First-principles data

- FeTiO3 (iron(II) titanate) (P1): r2SCAN+U ΔHf -2.53 eV atom⁻¹; vs measured: FeTiO3 (ilmenite, R-3): formation enthalpy -288.5 kcal/mol, or -2.502 eV/atom
- AlVCo2 (Fm-3m): r2SCAN+rVV10 ΔHf -0.44 eV atom⁻¹
- Ni13O14 (R-3): r2SCAN+U ΔHf -1.15 eV atom⁻¹
- NaEuC2O6 (R-3): DFT (r2SCAN) ΔHf -2.09 eV atom⁻¹
- YbRbBr3 (Pnma): DFT (r2SCAN) ΔHf -2.15 eV atom⁻¹
- Mo2AlLi3O6 (C2/m): r2SCAN+U ΔHf -2.38 eV atom⁻¹
- GaV12 (I4/m): DFT-PBE ΔHf -0.05 eV atom⁻¹
- Li2SnO3 (lithium stannate) (C2/c): DFT (r2SCAN) ΔHf -2.06 eV atom⁻¹
- half-Heusler MgCuSb (F-43m): DFT-PBE ΔHf -0.28 eV atom⁻¹
- UCaNaCl6 (P3): r2SCAN+rVV10 ΔHf -2.46 eV atom⁻¹
- BaC2O4 (barium oxalate) (I4/mcm): PBE0 ΔHf -1.88 eV atom⁻¹
- Cu2Sb-type ZnMnSb: DFT (r2SCAN) ΔHf -0.12 eV atom⁻¹
- BiLu3O4Cl4 (P4mm): r2SCAN+rVV10 ΔHf -2.92 eV atom⁻¹
- Co2SrBaO6 (P4/mmm): DFT (r2SCAN) ΔHf -1.90 eV atom⁻¹
- Fe2TlOCl5 (P4/mbm): r2SCAN+U+rVV10 ΔHf -1.10 eV atom⁻¹
- FeSbO4 (I41/a): r2SCAN+U ΔHf -1.69 eV atom⁻¹
- RhMoSi (Pnma): DFT (r2SCAN) ΔHf -0.58 eV atom⁻¹
- Sn2C8P2O7 (P-3): r2SCAN+rVV10 ΔHf -1.16 eV atom⁻¹
- Ni2ScSi2 (I4/mmm): DFT (r2SCAN) ΔHf -0.81 eV atom⁻¹
- AgMg3AlS5 (Cm): hybrid DFT (HSE06) ΔHf -1.22 eV atom⁻¹
- CrLi2O3 (C2/m): r2SCAN+U ΔHf -2.23 eV atom⁻¹
- K2ReF6 (potassium hexafluororhenate(IV)) (P-3m1): DFT-PBE ΔHf -2.49 eV atom⁻¹
- GdCo4B4 (P42/n): DFT (r2SCAN) ΔHf -0.42 eV atom⁻¹
- Ni3Y3Ca2Si7 (Amm2): DFT (r2SCAN) ΔHf -0.76 eV atom⁻¹